{"formula": "Cu3Au-type MnPd₃", "xc": "DFT-PBEsol", "Debye temperature from elastic constants [K]": 343.6}
{"formula": "Ti", "sg": "Fm-3m", "observed": "Ti (P63/mmc): Debye temperature = 430 K (approximate)", "xc": "GFN1-xTB (tight binding)", "Debye temperature from elastic constants [K]": 473.5}
{"formula": "tetragonal TlGa₂P₃", "sg": "I4̄m2", "xc": "DFT (LDA)", "Debye temperature from elastic constants [K]": 332.1}
{"formula": "orthorhombic In₂Al₂PSb₃", "sg": "Pmm2", "xc": "SevenNet-l3i5 (machine-learned potential)", "Debye temperature from elastic constants [K]": 221.3}
{"formula": "C3Si", "sg": "P-4m2", "xc": "DFT-PBEsol", "Debye temperature from elastic constants [K]": 1455}
{"formula": "trigonal PbSi₅C₆", "sg": "P31m", "xc": "DFT-PBE", "Debye temperature from elastic constants [K]": 802.8}
{"formula": "GeZr2O6", "sg": "C2", "xc": "DFT-PBE", "Debye temperature from elastic constants [K]": 220.2}
{"formula": "orthorhombic In₃P₂Sb", "sg": "Imm2", "xc": "DFT-PBE", "remark": "doubtful", "Debye temperature from elastic constants [K]": 246.9}
{"formula": "rhombohedral Ga₃ScO₆", "sg": "R3", "xc": "DFT-PBE", "Debye temperature from elastic constants [K]": 572.2}
{"formula": "trigonal IrOTe", "sg": "P3m1", "xc": "DFT-PBE", "Debye temperature from elastic constants [K]": 123.4}
{"formula": "orthorhombic SnSi₇", "sg": "Amm2", "xc": "PET-OMat-S (machine-learned potential)", "Debye temperature from elastic constants [K]": 483.2}
{"formula": "cubic Ni₃Ga", "sg": "Pm3̄m", "case": "on the lattice of Ni3Si", "xc": "DFT-PBE", "Debye temperature from elastic constants [K]": 476.5}
{"formula": "rhombohedral ZrAg", "sg": "R3̄m", "xc": "MEAM (force field)", "Debye temperature from elastic constants [K]": 249.9}
{"formula": "orthorhombic Al₃PAsSb", "sg": "Imm2", "case": "on the lattice of Ga3PAsSb", "xc": "DFT-PBEsol", "Debye temperature from elastic constants [K]": 367.1}
{"formula": "monoclinic Ga₅BP₆", "sg": "Cm", "xc": "PET-MAD-S 1.6 (machine-learned potential)", "Debye temperature from elastic constants [K]": 481.5}
{"formula": "InGaN2", "sg": "P3m1", "xc": "DFT (LDA)", "Debye temperature from elastic constants [K]": 458.8}
{"formula": "rhombohedral NaLiTa₂O₆", "sg": "R3", "xc": "DFT-PBE", "Debye temperature from elastic constants [K]": 467.0}
{"formula": "orthorhombic B₅P₂As₂Sb", "sg": "Imm2", "xc": "SevenNet-l3i5+D3(BJ) (machine-learned potential)", "Debye temperature from elastic constants [K]": 539.7}
{"formula": "monoclinic In₅GaAs₆", "sg": "Cm", "xc": "MACE-MPA-0 (machine-learned potential)", "Debye temperature from elastic constants [K]": 220.5}
{"formula": "ScCu2InO4", "sg": "C2/m", "xc": "DFT (LDA)", "Debye temperature from elastic constants [K]": 380.6}
{"formula": "trigonal ScIn₂AlN₄", "sg": "P3m1", "xc": "DFT-PBEsol", "Debye temperature from elastic constants [K]": 453.1}
{"formula": "Li3LaPSb", "sg": "P3m1", "xc": "DFT-PBE", "Debye temperature from elastic constants [K]": 336.7}
{"formula": "orthorhombic Cu₂HOI", "sg": "Pnma", "xc": "DFT-PBEsol", "Debye temperature from elastic constants [K]": 193.4}
{"formula": "tetragonal In₂GaP₃", "sg": "I4̄m2", "xc": "DFT-PBEsol", "Debye temperature from elastic constants [K]": 327.9}
{"formula": "trigonal Cd₅BeS₃Se₃", "sg": "P3m1", "xc": "DFT-r2SCAN", "Debye temperature from elastic constants [K]": 209.7}
{"formula": "bcc Fe", "observed": "Debye temperature = 467 K (α, bulk)", "xc": "DFT-r2SCAN", "Debye temperature from elastic constants [K]": 426.6}
{"formula": "tetragonal Pb₂SnTiO₆", "sg": "P4mm", "xc": "DFT-PBE", "Debye temperature from elastic constants [K]": 268.2}
{"formula": "Co", "sg": "Fm-3m", "observed": "Debye temperature = 410 K (cubic)", "xc": "DFT-r2SCAN", "Debye temperature from elastic constants [K]": 525.1}
{"formula": "LuSc2F9", "sg": "Cmmm", "xc": "DFT-PBEsol", "Debye temperature from elastic constants [K]": 432.3}
{"formula": "orthorhombic Ge₇C", "sg": "Pmn2₁", "xc": "DFT (LDA)", "Debye temperature from elastic constants [K]": 397.2}
{"formula": "tetragonal In₂Te₅", "sg": "I4/m", "xc": "DFT (LDA)", "Debye temperature from elastic constants [K]": 166.5}
{"formula": "rhombohedral MgAg", "sg": "R3̄m", "xc": "EAM (force field)", "remark": "doubtful: it relaxed to a cell whose proportions differ from the given one's by over 8%", "Debye temperature from elastic constants [K]": 231.6}